{"compound": "BaO₈Ru₄", "space_group": "I4/m", "system": "double counting: following, bands: r2scan, kelvin: 600", "method": "r2SCAN+DMFT at 600 K, paramagnetic, with an assumed rate for phonons", "remark": "with mostly assumed scattering", "DMFT resistivity at 600 K [μΩ cm]": 286, "thermoelectric power calculated within DMFT at 600 K [μV K⁻¹]": 0.0}
{"compound": "FeMn₂O₃", "space_group": "I4̄m2", "system": "start: HSE06", "method": "G0W0 from HSE06", "E_g (G0W0/HSE06) [eV]": 1.17, "G0W0/HSE06 lowest spin-allowed direct bandgap [eV]": 1.22, "CBM exchange splitting (G0W0, HSE06 starting point) [eV]": 0.00, "VBM spin splitting (G0W0, HSE06 starting point) [eV]": 0.00}
{"compound": "LuHfN2", "space_group": "R-3m", "method": "r²SCAN", "r2SCAN resistivity of a square wire of width 8 nm at 300 K [μΩ cm]": 26.3}
{"compound": "P₅Sc₄Ti", "space_group": "P6₃/mmc", "method": "r²SCAN", "density [g/cc]": 3.52, "cohesive energy (E_coh) [eV/atom]": 5.34, "density of states at the Fermi level [per eV per atom]": 0.216}